Simulation summary

Compound & Space group & System & Method & Remark & Result \\
\hline
ordered Sb$_3$Te$_{0.5}$Se$_{1.5}$ & Pm, no. 6 & +2.4% biaxial strain in the (100) plane & WC & - & N(E) within ~0.2 eV of E$_F$ 0.414 states/eV per atom \\
TiZr2Ru4Ge2Si2 & Immm & - & r²SCAN+D3(BJ) & - & cell volume per atom 15.5 Å³/atom \\
CuMgSTe & P4/mmm, no. 123 & at 1.5 GPa & PBEsol & - & real refractive index (589 nm) 1.912; extinction coefficient k at 589 nm 0.776; real refractive index (193 nm) 2.064; extinction coefficient k at 193 nm 2.055 \\
infinite-layer CuO$_2$Sr & P4/mmm, no. 123 & - & LDA & - & N(E) within ~0.2 eV of E$_F$ 0.181 states/eV per atom; mean carrier speed at the Fermi energy 6.665 10⁵ m/s \\
ordered TiIn$_{0.5}$Ga$_{0.5}$ & P4/mmm, no. 123 & - & r2SCAN & - & unit cell dimension a 2.900 Å; c-axis lattice parameter 8.202 Å; crystallographic density D$_x$ 6.747 g/cm3; average nearest-neighbor distance 2.797 Å \\
Ag$_4$CaMg$_2$ & I4/mmm, no. 139 & - & SevenNet-0 (machine-learned potential) & - & enthalpy of formation -0.26 eV atom⁻¹ \\
In2AlSe4 & I-4 & -1.5% biaxial strain in the (001) plane & PET-OMat-S (machine-learned potential) & - & cell volume per atom 30.3 Å³/atom \\
Cu$_2$SbSn & P$\bar{6}$m2, no. 187 & on the lattice of Ni2SnSb & AM05 & - & N(E) within ~0.2 eV of E$_F$ 0.343 states/eV per atom \\
CdK$_2$P$_2$Rb$_2$ & R$\bar{3}$m, no. 166 & - & PBEsol & without LO-TO splitting & ω$_{max}$(Γ) 341 cm^-1 \\
LuAgSSe & C2/m & - & PBEsol & - & cell volume per atom 22.9 Å³/atom \\
BiHf$_4$Ni$_4$Sb$_3$ & Fmm2, no. 42 & - & HSE06+D3(BJ) & - & enthalpy of formation -0.45 eV atom⁻¹ \\
MnS$_3$Sn & P2$_1$/m, no. 11 & spins alternating (010) planes & HSEsol & - & calculated direct gap E$_g$,dir 0.200 eV; maximum atom-resolved spin moment 4.264 Bohr magnetons \\
KLa$_2$MnO$_5$ & Immm, no. 71 & spins parallel & r2SCAN & - & N(E) within ~0.4 eV of E$_F$ 0.179 states/eV per atom; spin polarization P close to the Fermi level 100 %; maximum atom-resolved spin moment 3.368 Bohr magnetons \\
Al$_2$IrMn$_2$PtRh$_2$ & P$\bar{4}$m2, no. 115 & P-4m2 order with 100% unlike pairs & r²SCAN+rVV10 & - & cell volume per atom 13.7 Å³/atom \\
B2 MnNi & Pm$\bar{3}$m, no. 221 & +1% biaxial strain in the (001) plane & r2SCAN & - & magnetization M 2.42 μB/atom \\
Mg$_4$NSc$_2$ & I4/mmm, no. 139 & - & TM & - & N(E) within ~0.2 eV of E$_F$ 0.992 states/eV per atom \\
3R-Ta2CS2 & R-3m & +1% biaxial strain in the (0001) plane & r²SCAN+D3(BJ) & - & cell volume per atom 16.0 Å³/atom \\
NiAgRh3 & Cm & - & r2SCAN & doubtful: it includes the strain energy of another functional's geometry & enthalpy of formation 0.18 eV atom⁻¹ \\
GaN$_3$SiZn & Cc, no. 9 & - & LDA & - & enthalpy of formation -0.95 eV atom⁻¹ \\
tetragonal BCr & I4$_1$/amd, no. 141 & at 15 GPa & PBEsol+DMFT & - & largest lasting magnetic moment of any d shell in the paramagnetic regime 0.116 Bohr magnetons; max. instantaneous d moment 1.842 Bohr magnetons; mass enhancement factor 1.215 \\
Al$_4$As$_4$TeZn & R3m, no. 160 & on the lattice of ZnAl4As4Se & PBEsol & - & bulk modulus B$_0$ 81 GPa \\
C$_2$SiTaTi$_3$ & Cmcm, no. 63 & - & LDA & - & N(E) within ~0.4 eV of E$_F$ 0.424 states/eV per atom \\
CaK$_2$MnO$_8$V$_2$ & P$\bar{3}$m1, no. 164 & - & HSE06 & - & calculated electronic band gap 4.36 eV \\
BaKP & F$\bar{4}$3m, no. 216 & -2.4% biaxial strain in the (110) plane & HSE06 & - & CBM effective mass 0.27 m_0 \\